compound & case & method & remark & base-10 logarithm of the reverse rate constant (s⁻¹) including zero-point energy at 125 °C & base-10 logarithm of the reverse rate constant (s⁻¹) including zero-point energy at 400 °C \\
\hline
Si DB with Si_2O backbonding near the HfO$_2$/Si(001) interface & 0.4 Å into the Si from interface 1, the upper (001) face of Si against HfO2, total charge 0, reaction: Si-H + NH3 → Si-NH2 + H2 & r2SCAN+rVV10 + transition-state theory with a kT/h prefactor & one path at one site in one model; the products have a lower arrangement; not checked against measurements & -7.8 & 0.9 \\
SiO2 on Si(001) (model 3) & Si dangling bond (backed by three Si, a centre of the Pb family) near the interface, 0.9 Å into the Si from interface 1, total charge 0, reaction: Si-H + HF → Si-F + H2 & HSE06 + transition-state theory with a kT/h prefactor & one path at one site in one model; the products have a lower arrangement; not checked against measurements & -11.3 & -1.2 \\
SiO$_2$ on Si$_{0.75}$Ge$_{0.25}$(001) with the in-plane lattice parameter of the Si$_{0.75}$Ge$_{0.25}$ fixed to that of Si & Si dangling bond (backed by two Si and one Ge, a centre of the Pb family) near the interface, 0.9 Å into the Si0.75Ge0.25 from interface 1, total charge 0, reaction: Si-F + H2O → Si-OH + HF & r2SCAN+rVV10 + transition-state theory with a kT/h prefactor & one path at one site in one model; not checked against measurements & 2.1 & 6.8 \\